First-principles data

According to r2SCAN on r2SCAN+rVV10 geometries, a surface Al atom (bonded to 8 Al, and to Cl of the adsorbate; 0.1 Å above the adsorbate-free surface's top heavy atom) beside reacted ClF3 (split into Cl (on Al) and 3 × F (on Al)) on bare Al(111) (coverage 0.91 per nm²) (remark: other products may be lower) has a Bader atomic charge q(Al) in the electronic ground state of 0.39 e and a Bader charge of Al with the core hole (hole charge included) of -0.84 e. According to DFT-r2SCAN, interstitial aluminum diffusion in HfC (#225) has a QTAIM (Bader) net atomic charge of Al at the saddle point of 2.02 e, a m_Al at the TS of 0 μ_B, a relaxation volume at the saddle point of 20.1 Å3, a closest Al-C contact in the saddle-point configuration of 1.83 Å and a closest Al-Hf contact in the saddle-point configuration of 2.23 Å.